Relaxed structures from a DFT study of the aqueous oxidation of the Si-Si bond of SiH3-SiH3 (a cluster model of silicon) by HO2⁻; 2 further explicit waters, multistep oxidation

They can include metastable forms and fragments. Learned potentials proposed many of the starting structures.

The reactants' complex (11 H, 4 O and 2 Si atoms, charge -1, singlet), relaxed in B3LYP-D4 in a continuum of water:
17
pbc="F F F"
Si 1.225 1.017 -1.36
Si -1.067 1.393 -1.114
O 0.055 -0.448 0.701
O 0.463 0.242 1.922
O -2.26 -1.451 1.373
O 1.717 -2.44 0.513
H 1.525 -0.368 -1.803
H 1.993 1.341 -0.127
H 1.796 1.912 -2.416
H -1.861 0.163 -1.36
H -1.408 1.972 0.21
H -1.542 2.388 -2.127
H 1.144 0.858 1.598
H -2.93 -0.818 1.078
H -1.375 -1.039 1.099
H 1.06 -1.667 0.596
H 1.465 -3.055 1.217

The products' complex (11 H, 4 O and 2 Si atoms, charge -1, singlet), relaxed in B3LYP-D4 in a continuum of water:
17
pbc="F F F"
Si -1.271 -0.09 -2.379
Si 2.288 1.068 0.205
O -1.911 -1.851 1.184
O 0.768 0.615 0.491
O -0.12 -0.35 2.759
O -0.601 -0.785 -1.053
H -0.234 0.412 -3.321
H -2.089 -1.116 -3.072
H -2.149 1.058 -2.021
H 2.818 0.513 -1.081
H 2.446 2.554 0.108
H 3.234 0.625 1.278
H 0.253 0.067 1.918
H -0.529 0.381 3.244
H -1.358 -1.369 1.839
H -1.544 -1.544 0.326
H -0.001 -0.187 -0.423

An intermediate (11 H, 4 O and 2 Si atoms, charge -1, singlet), relaxed in B3LYP-D4 in a continuum of water:
17
pbc="F F F"
Si 1.82 -0.078 0.476
Si 0.014 -0.403 1.948
O -1.339 0.173 0.719
O -1.194 1.579 0.358
O -0.774 1.326 -2.402
O -1.439 -1.21 -1.578
H 1.582 0.552 -0.856
H 2.462 -1.399 0.191
H 2.881 0.74 1.14
H -0.347 0.735 2.853
H 1.031 -1.02 2.976
H -0.811 -1.661 1.89
H -1.003 1.54 -0.611
H -0.951 0.36 -2.3
H 0.183 1.385 -2.546
H -0.71 -1.848 -1.576
H -1.403 -0.771 -0.681
